Calculated properties

With rev-vdW-DF2, we obtain for outward diffusion of B at the Si-terminated NiSi2(111) surface (2.0 B atoms/nm², from its most stable site up to 2.58 Å deep to that on the surface) (remark: not checked against measurements; a host atom moved far off its site; metastable, as a structure with a displaced host atom lies lower; a lower route may have been missed; a lower minimum on the inner side makes the barrier from there higher; rough, as the saddle is mainly a motion of other atoms; the saddle leads to a state with a displaced host atom) a ZPE correction to the activation energy of -0.03 eV and a pre-exponential factor at 300 °C of 8.3e+12 s⁻¹.